{"formula": "Hf2Ir5Si3 (hafnium iridium silicide)", "sg": "Cmc2_1", "xc": "r2SCAN", "ρλ product along the least favorable axis [×10⁻¹⁶ Ω m²]": 85.9}
{"formula": "Ba2InF8", "sg": "C2/m", "xc": "r2SCAN", "calculated electronic band gap [eV]": 0.26}
{"formula": "Na2Pb(BO3)2", "sg": "R-3", "xc": "r2SCAN", "number of electrons in occupied 2p states per O atom": 5.0, "mean energy of the filled oxygen 2p states measured from the valence band edge [eV]": -2.47}
{"formula": "Ta3Mo2Pd intermetallic", "sg": "P4/mmm", "xc": "r2SCAN", "absorption cross section per unit volume of a small sphere in water from 400 to 700 nm [μm²/μm³]": 11, "absorption cross section per unit volume of a small sphere in water from 700 to 1350 nm [μm²/μm³]": 3.6}
{"formula": "Rb2KRhH6 (rubidium potassium rhodium hydride)", "sg": "Fm-3m", "xc": "r2SCAN", "B/G": 1.55, "vl [km s⁻¹]": 3.81, "shear wave velocity [km s⁻¹]": 2.25, "average speed of sound [km s⁻¹]": 2.49, "Debye temperature θD [K]": 296, "minimum lattice thermal conductivity [W/m·K]": 0.74}
{"formula": "BaBeUN3 (barium beryllium uranium nitride)", "sg": "P2_1/m", "xc": "r2SCAN", "shortest Be–N bond length [Å]": 1.67, "shortest U–N bond length [Å]": 2.21, "shortest Ba–N bond length [Å]": 2.87}
{"formula": "AcSiS3", "sg": "P2_1/c", "xc": "r2SCAN+rVV10 shifted to the HSE06 gap", "n(589 nm) nearly ⊥ bc": 2.44, "index of refraction for b-polarized light (589 nm)": 2.45, "n at 589 nm along the indicatrix axis 9° from the crystallographic c axis": 2.48}
{"formula": "SrIrPdGaSn", "sg": "P4/nmm", "xc": "r2SCAN", "E_form [eV/atom]": -0.65}
{"formula": "paramontroseite VO2", "observed": "density = 4 g/cm³ (paramontroseite, orthorhombic)", "xc": "r2SCAN+U", "ΔE_hull [meV atom⁻¹]": 55, "mass density [g/cm^3]": 4.27}
{"formula": "Rb3LaPu2O9 (rubidium lanthanum plutonium oxide)", "sg": "P3m1", "xc": "r2SCAN shifted to the HSE06 gap", "index of refraction at 589 nm for light polarized perpendicular to the c-axis": 2.25, "refractive index n in the crystallographic c direction at λ = 589 nm": 2.26}
{"formula": "SrLaO2Br", "sg": "Cmcm", "xc": "HSE06", "calculated smallest direct gap [eV]": 4.41, "calculated SOC-corrected band gap [eV]": 4.26}
{"formula": "VNi2Ru intermetallic", "sg": "I-4m2", "xc": "r2SCAN", "ħω_p (intraband, unscreened) [eV]": 4.36, "energy of the lowest plasmon mode [eV]": 11.33, "solar energy absorption of an opaque layer [%]": 33, "visible light transmittance of a 10 nm film [%]": 8, "hyperbolic bandwidth [eV]": 0.00, "⟨ε2^inter⟩ (800–2500 nm)": 53}
{"formula": "TlV3O6(SeO3)2", "sg": "P6_3", "xc": "r2SCAN shifted to the HSE06 gap", "optical absorption edge at 1 μm⁻¹ (direct transitions only) [eV]": 4.08, "calculated absorption threshold measured from the band-gap energy [eV]": 0.09, "optical absorption edge at 10 μm⁻¹ (direct transitions only) [eV]": 4.39, "coefficient of direct absorption for 589 nm light [per μm]": 0.00, "ideal solar cell efficiency for a 0.5 μm thick absorber with direct absorption only [%]": 0.0}
{"formula": "C22H10Br2F4", "sg": "P-1", "xc": "r2SCAN+rVV10 shifted to the HSE06 gap", "refractive index at 589 nm for light polarized at 14° to a": 1.55, "index of refraction at 13° to the b-axis for a wavelength of 589 nm": 2.14, "n at 589 nm along the indicatrix axis 36° from the crystallographic c axis": 2.49}
{"formula": "La2MnCuAs2O2", "sg": "P-4m2", "xc": "r2SCAN", "magnetic moment on the manganese atom [μ_B]": 3.81, "magnetic moment on the arsenic atom [μ_B]": -0.08}
{"formula": "K3CeP2S8", "sg": "P21/c", "xc": "r2SCAN+rVV10", "remark": "elastically unstable", "elastic constant C44 [GPa]": 5.7, "elastic constant C55 [GPa]": 14.8, "elastic constant C66 [GPa]": 5.0, "elastic constant C15 [GPa]": -6.8, "elastic constant C25 [GPa]": 1.3, "elastic constant C35 [GPa]": -7.0}
{"formula": "Ca2YSe3 (calcium yttrium selenide)", "sg": "Immm", "xc": "r2SCAN+rVV10", "elastic constant C44 [GPa]": 30.8, "elastic constant C55 [GPa]": 69.0, "elastic constant C66 [GPa]": 30.7}
{"formula": "LuSc2N3 (lutetium scandium nitride)", "sg": "P-3m1", "xc": "r2SCAN", "shortest Sc–N bond length [Å]": 2.27, "shortest Lu–N bond length [Å]": 2.33}
{"formula": "MnFe2Ge2", "sg": "Pmma", "xc": "r2SCAN", "Vzz(Mn) [×10²¹ V/m²]": 4.61, "η of the EFG at Mn": 0.66, "Mn quadrupolar coupling constant CQ (absolute value) [MHz]": 36.8, "highest nuclear quadrupole resonance frequency of manganese [MHz]": 10.3}
{"formula": "Y3ScAg2 intermetallic", "sg": "P4/mmm", "xc": "r2SCAN", "Y-4d N(EF) per eV per Y atom": 0.91, "Sc-3d N(EF) per eV per Sc atom": 0.88, "Ag-4d N(EF) per eV per Ag atom": 0.051}
{"formula": "Ru3PtGa4", "sg": "Pmmm", "xc": "r2SCAN", "wavelength of the reflectance dip [nm]": 740, "minimum reflectance of the dip [%]": 40}
{"formula": "Cu5FeCl12 (copper iron chloride)", "sg": "P-1", "xc": "r2SCAN+U+rVV10", "E_form [eV/atom]": -0.82}
{"formula": "Ca3In2N4 (calcium indium nitride)", "sg": "C2/c", "xc": "r2SCAN with spin–orbit coupling", "VB spin splitting [meV]": 0.00, "valence-band spin-splitting coefficient α [eV Å]": 0.00, "spin splitting ΔCB [meV]": 0.00, "linear spin-splitting coefficient of the conduction band [eV Å]": 0.00}
{"formula": "Fe2NbGe", "sg": "Fm-3m", "xc": "r2SCAN", "interband imaginary permittivity ε″ at 3 eV": 29, "interband imaginary permittivity ε″ at 5 eV": 13}
{"formula": "SrPt5As2 (strontium platinum arsenide)", "sg": "Immm", "xc": "r2SCAN", "Vzz(Sr) [×10²¹ V/m²]": 4.70, "η of the EFG at Sr": 0.32, "Sr quadrupolar coupling constant CQ (absolute value) [MHz]": 34.7, "highest nuclear quadrupole resonance frequency of strontium [MHz]": 5.73, "Vzz(As) [×10²¹ V/m²]": 12.3, "η of the EFG at As": 0.17}
{"formula": "Fr2PbO3 (francium lead oxide)", "sg": "Cmcm", "xc": "r2SCAN shifted to the HSE06 gap", "static index of refraction (electronic only)": 1.99, "ε∞": 3.96, "n(589 nm)": 2.09, "birefringence in the long-wavelength limit": 0.030, "optical birefringence at 589 nm": 0.045, "optical absorption edge at 1 μm⁻¹ (direct transitions only) [eV]": 2.74}
{"formula": "Mg2Hg2SF6", "sg": "Fd-3m", "xc": "r2SCAN", "average Bader volume per Mg atom [Å3]": 4.6, "average Bader volume per Hg atom [Å3]": 19.1, "average Bader volume per S atom [Å3]": 19.2, "average Bader volume per F atom [Å3]": 14.5}
{"formula": "Cu2AgGa intermetallic", "sg": "Pmmn", "xc": "r2SCAN", "Cu-3d N(EF) per eV per Cu atom": 0.11, "Ag-4d N(EF) per eV per Ag atom": 0.068, "Ga-4s N(EF) per eV per Ga atom": 0.096, "Ga-4p N(EF) per eV per Ga atom": 0.49}
{"formula": "C11H10BrN3O", "sg": "P-1", "xc": "r2SCAN+rVV10", "elastic constant C44 [GPa]": 8.8, "elastic constant C55 [GPa]": 11.7, "elastic constant C66 [GPa]": 10.7, "elastic constant C14 [GPa]": -3.7, "elastic constant C15 [GPa]": 8.8, "elastic constant C16 [GPa]": -4.2}
{"formula": "Hf4Ti2C3S3", "sg": "C2/c", "xc": "r2SCAN", "average Bader volume per Hf atom [Å3]": 12.0, "average Bader volume per Ti atom [Å3]": 9.3, "average Bader volume per C atom [Å3]": 14.2, "average Bader volume per S atom [Å3]": 20.2}
{"formula": "Co2MnFe3(PO4)6", "sg": "R3", "xc": "HSE06", "magnitude of the largest Fe magnetic moment within atomic spheres [μ_B]": 4.03, "magnitude of the largest Co magnetic moment within atomic spheres [μ_B]": 3.16, "magnitude of the largest Mn magnetic moment within atomic spheres [μ_B]": 2.54}
{"formula": "ZrP2S6", "sg": "P4_2/m", "xc": "r2SCAN", "electron effective mass [m_e]": 0.92}